First-principles data

substitutional Si_Hf defect at the (010) 180° domain wall of Pca2_1 HfO₂, with the tetragonal pattern kept and the polar layers in register, at -1% biaxial strain across the polar axis, charge 0, defect at (0, 0, 0) of the non-polar parent's cell, one defect per 53 Å² of wall by LDA on r²SCAN+rVV10 geometries (remark: not checked against measurements) => absolute value of the defect energy difference between the two domains 0.000 eV
Al-terminated C2/m CuAl(001) with one adsorbed N atom per cell, cut with its top layer 0.22 Å above the next (Al) layer, termination variant 1, 146 Å² surface cell, cell with β = 125° by r²SCAN + Boltzmann transport (remark: this method missed its lab check on pure metals; the bare face reconstructs in this cell) => diffusivity of surface scattering, 1 - p (0 if perfectly specular) 0.740, ⟨Δρ·d⟩ per surface, average over current directions, thick film 17.35 μΩ cm nm, thickness-normalised excess resistivity Δρ·d for one surface of a thick film, current in the [010] direction 12.33 μΩ cm nm, thickness-normalised excess resistivity Δρ·d for one surface of a thick film, current in the [100] direction 22.36 μΩ cm nm, diffuse scattering cross-section per defect, σ_diff 25.2 Å², increase in ρt over the clean surface, normalized to 1 defect per nm² 5.90 μΩ cm nm
monoclinic ordered Hf₀.₅Zr₀.₅O₂ in Pc, C-for-O substitution, polar orthorhombic phase, Hf and Zr in alternate (001) planes, charge +3, spin 1/2, on the O site with 2 Hf and 2 Zr at a mean 2.19 Å, about C1 symmetry, nucleus: O with 1 C at 1.39 Å, 2 Zr at 2.19 to 2.34 Å and 1 Hf at 2.25 Å, 1.39 Å from the atom with the most spin by HSE06 => ¹⁷O A_iso -9.83 MHz, anisotropic ¹⁷O hyperfine coupling constant b (A∥ = a + 2b) -13.9 MHz, ¹⁷O quadrupolar coupling constant C_Q -6.62 MHz, asymmetry parameter η 0.35, N↑ − N↓ in the atom's Voronoi cell 0.083 electrons, site-projected net spin of s character (PAW sphere) 0.001 electrons
amorphous In-Ga-Zn oxide (In:Ga:Zn = 3:1:2), O atom (bonded to 2 In, 1 Ga and 1 Zn; 2.75 Å from the defect) at interstitial H (charge +1; as a hydroxyl; nearest metals Ga at 2.7 Å, In at 2.8 Å, In at 2.8 Å, In at 2.8 Å and Zn at 2.9 Å) by r2SCAN (remark: not checked against measurements; a learned potential made the glass; includes a lasting rearrangement of the glass; without the cell's charged background, about 0.2 eV higher per unit of positive charge; with the core hole its sign may differ) => initial-state ΔBE(O 1s) vs. the O mean in the defect-free film 0.58 eV, initial-state contribution to the O 1s binding energy shift, referenced to the same atom with no defect present 0.34 eV
clean Si(001)-(2×1) surface, band of the antisymmetric Si-H stretch of SiH2 bonded to Si (one mode per cell) at the reacting site after the step Si2H6(g) → Si2H5* + H* (at the two atoms of one dimer (bare Si and bare Si)), cell area 2.4 nm² by rev-vdW-DF2 (remark: the product may have lower forms) => harm. freq. 2146 cm-1
amorphous SiO2 with 4.1 OH per nm², reaction [C4H7O2]* + MoO2Cl2 → Cl* + [C4H7O2]MoO2Cl at a full inhibitor layer of butanoic acid (bound by nPrCOOH + OH* → C4H7O2* + H2O; 3.4 per nm²), 1.45 nm² cell by HSE06-D3(BJ)//r²SCAN+rVV10 (remark: not checked against measurements; one patch of a glass that a learned potential made; the slab has a lower form) => apparent activation energy relative to the separated reactants 1.09 eV, E_TS − E_IS, with the adsorbed state as initial state (IS) 1.95 eV, reaction energy from the separated reactants to the adsorbed products -0.59 eV, overall reaction energy, separated reactants to separated products 0.53 eV
beryllium substituting for gallium at the 180-degree domain wall on (101̄0) in wurtzite GaN, zigzag IDB*, defect charge -1 e, 1 defect/99 Å² of domain wall, wall constrained to stay flat while moving by HSE06 on r²SCAN+rVV10 geometries (remark: not checked against measurements; uncorrected for its images' field, which can attract the wall) => energy barrier for the domain wall to step through the defect in the easier direction 3.213 eV, energy barrier for the DW to step through the point defect, hard direction of motion 3.355 eV, overall activation energy for the domain wall to cross the defect, easier direction 3.577 eV, overall DW propagation barrier across the defect site (harder direction) 3.577 eV
cyclo-C(CH₂CH₃)(SiH₃)CHCHCHCH/NiSi(111) (Ni/Si termination) by detailed balance with unit sticking on rev-vdW-DF2 (remark: this method missed its lab check on binding energies; some starts fell apart, so it may be short-lived) => log10 k_des (s⁻¹) at 200 °C 1.2, log10 k_des (s⁻¹) at 300 °C 4.4, log10 k_des (s⁻¹) at 400 °C 6.7
loss of one H atom from adsorbed Ti(NH₂)Br₃ to the N/Ti-terminated TiN(100) surface, leaving Ti(NH)Br₃* and H* by harmonic transition-state theory on optB88-vdW//rev-vdW-DF2 (remark: the same calculation in rev-vdW-DF2 missed its lab check on barriers) => log10(k_1/s⁻¹), forward step, T = 200 °C -0.5, log10(k_1/s⁻¹), forward step, T = 300 °C 1.9, log10(k_1/s⁻¹), forward step, T = 400 °C 3.5, log10(k_rev/s⁻¹) at 300 °C, per site at unit coverages 6.4
4H-SiC, complex of the H interstitial and antisite C on the Si sublattice, 4H polytype, charge +1, Cs symmetry, atom: the defect's H, with 1 C as neighbours by r2SCAN => on-site force constant along the stiffest axis (all other atoms fixed) 31.4 eV/Å², on-site force constant along the intermediate principal axis (all other atoms fixed) 2.15 eV/Å², smallest eigenvalue of the on-site force-constant matrix with all other atoms held fixed 2.10 eV/Å², ΔZPE (H − D, harmonic approximation) 78 meV
polar orthorhombic (Pca21) HfO2 with Eu on 12.5% of the cation sites and compensating vacancies on 3.12% of the O sites, stress-free, one quasi-random Hf28Eu4O62 cell by r²SCAN+rVV10 => Bader charge of Eu (average) 2.21 e, Bader charge of Hf (average) 2.72 e, Bader charge of O (average) -1.37 e
W(110) (clean surface), surface W atom (bonded to 10 W, and to C of the adsorbate; level with the adsorbate-free surface's top heavy atom; one of 2 alike) beside the adsorbed product of the step AlMe3 → AlMe2* + Me*, adsorbate coverage of 0.88 per nm² by r²SCAN on r²SCAN+rVV10 geometries (remark: the product may have lower forms) => Bader charge on W in the ground state 0.19 e, Bader charge on core-ionised W, counting the hole's positive charge -0.39 e, max–min spread in initial-state W 4f7/2 chemical shifts among like atoms 0.12 eV
amorphous Ga-Zn oxide (Ga:Zn = 2:1), O atom (bonded to 2 Ga and 2 Zn at 1.89 to 2.20 Å), defect-free, quenched sample 2 by HSE06 on r²SCAN geometries (remark: such values missed their lab check; a learned potential made the glass) => C_Q(¹⁷O) 2.95 MHz
monoclinic ZrO2 in P21/c, C on O's site next to interstitial H, charge -1, on the O site with 4 Zr at 2.15 to 2.27 Å, atom: Zr with 6 O at 2.04 to 2.34 Å, 1 C at 2.19 Å and 1 H at 2.22 Å, 2.2 Å from the defect by HSE06 ΔSCF on r²SCAN geometries (remark: such values missed their lab check, which had only other elements) => Zr 3d core-electron binding energy shift (ΔCEBE) relative to the pristine lattice -1.04 eV
short-circuited capacitor of tetragonal P42/nmc ZrO₂(100) with Si-terminated CoSi₂(001) electrodes, 8 cation planes thick, clamped to the polar phase's lattice, pseudocubic indices, fourfold axis in the plane along the polar phase's long axis, fluorite-type CoSi2 strained to fit the film, abrupt single-domain model by HSE06 band edges on the r²SCAN+rVV10 line-up (remark: this method missed its lab check; the film's middle turned polar) => Schottky barrier for electrons, averaged over the two electrodes 1.98 eV, average p-type Schottky barrier height of the two interfaces 3.55 eV
rhombohedral Pd₇P₃ in R3̄, DFT-r2SCAN optimised crystal structure by LAK + Boltzmann transport with a constant mean free path (remark: the same calculation in r2SCAN missed its lab check; the mean Hall coefficient's sign depends on the scattering that is assumed) => 295 K ordinary Hall coeff. (low field, B along a, − for electrons, + for holes) 1.08 ×10⁻¹⁰ m³/C, 295 K low-field ordinary Hall coefficient (B along c, electrons negative, holes positive) 3.88 ×10⁻¹⁰ m³/C, directional mean of the ordinary Hall coefficient for ω_cτ ≪ 1 at 295 K (R_H < 0 for electrons) 2.01 ×10⁻¹⁰ m³/C
ZrO₂ (polar orthorhombic Pca2₁) doped with Ga on 6.25% of the cation sublattice and charge-balanced by vacancies on 1.56% of O sites, zero stress, single Zr₃₀Ga₂O₆₃ SQS cell, homogeneous polarization switching with polar and spacer layers interchanged by LDA (remark: not checked against measurements) => transition-state energy for polarization switching, relative to the initial polar state 31.3 meV per formula unit, E_reversed − E_initial (dopants fixed in place) 24.8 meV per formula unit, spontaneous polarisation along c, taken as half the switched charge 46.4 μC cm⁻²
bare Ru(0001) slab, reaction Ta(NMe2)5 → Ta(NMe2)4* + NMe2* (Ta(NMe2)5 = pentakis(dimethylamido)tantalum) at a full inhibitor layer of bis(dimethylamino)dimethylsilane (bound by SiMe2(NMe2)2 → SiC6H17N2* + ½ H2; 1.9 per nm²), 1.57 nm² supercell by rev-vdW-DF2//r²SCAN+rVV10 (remark: not checked against measurements; an unconfirmed saddle; the inhibitors move aside, over an unknown barrier) => apparent activation energy relative to the separated reactants 2.07 eV, E_TS − E_IS, with the adsorbed state as initial state (IS) 2.68 eV, ΔE‡ shift of the TS level by the inhibitor (inhibited − uninhibited, best site on each) 3.67 eV
SiCl₃N(CH₃)₂* dissociation into SiCl₂N(CH₃)₂* and Cl* on the Si-terminated C49-TiSi₂(021) surface (a < c < b) by rev-vdW-DF2 => stretched Si-Cl bond length in the TS geometry (bond breaking) 2.24 angstrom, TS imaginary mode frequency with a frozen slab (absolute value) 114 cm-1, net QTAIM charge on the adsorbate in the transition state -0.39 e, ZPVE correction to the forward barrier height -0.01 eV
reactant complex of the gas-phase ligand exchange Pt(MeCp)(CH3)3 + Al(CH3)2Cl → Pt(MeCp)(CH3)2Cl + Al(CH3)3, spin-zero state by PW6B95-D3(BJ)//ωB97X-D3(BJ) (remark: not checked against measurements) => enthalpy at 298 K with respect to the infinitely separated reactants -33.6 kJ/mol
the gas-phase dissociative ionization e⁻ + SnF4(py) → SnF4⁺ + pyridine + 2 e⁻, py: pyridine by B2GP-PLYP-D3(BJ)//ωB97X-D3(BJ) (remark: not checked against measurements) => thermochemical threshold at 0 K 15.59 eV
TiN(001)/m-ZrO₂(010)/TiN(001) stack with 5.5 extra O atoms per nm², Zr atom (bonded to 8 O at 2.00 to 2.63 Å; bonded to the added O; 3.4 Å into the monoclinic ZrO2(010) from the electrode's outer plane) at interstitial O (1.8 Å into the monoclinic ZrO2(010) from the electrode's outer plane) in a stack by PBEsol ΔSCF on r²SCAN geometries (remark: atoms' shifts narrowly missed their lab check; one small model of the interface; includes a wider rearrangement of the stack; without the defect, a final state screened by an electron from the metal, up to 1 eV under the poorly screened one) => Zr 3d BE shift vs. the same atom without the defect 0.12 eV, Zr 3d ΔBE, initial-state part (with defect minus without, same atom) 0.03 eV, contribution of final-state screening to the zirconium 3d XPS shift compared with the same atom without the defect 0.09 eV
C segregants at the asymmetric 52.2° Σ75 (3 4̄ 0)/(2 1̄1 10) grain boundary in fcc Rh, minimum-energy arrangement found, solute density 3.69 atoms nm⁻² by r²SCAN + Landauer transport (remark: this method missed its lab check on pure metals' clean boundaries) => RA_doped − RA_clean 0.062 fΩ m², area-specific resistance 0.476 fΩ m², average reflection probability R for electrons incident from the (3 4̄ 0) grain 52.8 %, average reflection probability R for electrons incident from the (2 1̄1 10) grain 52.3 %, conductance per area from the Landauer formula 1.104 ×10¹⁵ S/m²
GaAs, complex of a Ga vacancy and an O-for-As substitution, charge -1, spin 1/2, about Cs symmetry, nucleus: Ga with 4 As at 2.44 to 2.47 Å, 2.44 Å from the atom with the most spin, mean of 2 alike by HSE06 (remark: the isotropic part lacks core polarization) => ⁶⁹Ga isotropic hyperfine coupling -34.6 MHz, ⁶⁹Ga anisotropic hyperfine parameter b (A∥ = a + 2b) 1.84 MHz